First-principles data

LDA gives the (100) face of ZrPtSi2 (Pmn21) (4.1 Å film) (remark: doubtful: it includes the strain energy of another functional's geometry) a specific surface energy of 1.56 J m⁻².

PBE+D3 predicts that the (11-20) surface of CsBrF6 (R-3) (4.0 Å film) (remark: doubtful: it includes the strain energy of another functional's geometry) has a specific surface energy of 0.16 J m⁻².

MACE-MPA-0 (machine-learned potential) predicts that the (110) face of PtSn4 (Ccce) (8.5 Å film) has a specific surface energy of 0.53 J m⁻².

PBE predicts that the (11-20) face of hcp rhenium (5.5 Å film) has a specific surface energy of 3.19 J m⁻².

PBE+D4 gives the (010) face of BiSb3SeTe5 (Cm) (8.5 Å film) (remark: doubtful: it includes the strain energy of another functional's geometry) a specific surface energy of 0.55 J m⁻².

PET-OMat-S (machine-learned potential) gives the (100) face of Si2CGe (Pmn21) (6.8 Å film) a specific surface energy of 1.10 J m⁻².

WC predicts that the (001) face of cesium strontium bromide (Pnma) (8.1 Å film) (remark: doubtful: it includes the strain energy of another functional's geometry) has a specific surface energy of 0.25 J m⁻².

PBE gives the (100) face of MnSnGe (P4/nmm) (8.6 Å film) (remark: not the ground state) a specific surface energy of 0.61 J m⁻².

PBE predicts that the (11-20) face of CuPt-type In0.5Al0.5P (8.0 Å film) (remark: doubtful: it includes the strain energy of another functional's geometry) has a specific surface energy of 0.68 J m⁻².

WC gives the (11-20) face of AgCu (R-3m) (6.9 Å film) (remark: doubtful: it includes the strain energy of another functional's geometry) a specific surface energy of 1.48 J m⁻².

r2SCAN predicts that the (100) face of ordered ZnS0.6Te0.4 (C2) (4.5 Å film) (remark: doubtful: it includes the strain energy of another functional's geometry) has a specific surface energy of 0.60 J m⁻².

PBE predicts that the (0001) surface of Mg3Sn (P63/mmc) (10.3 Å film) has a specific surface energy of 0.51 J m⁻².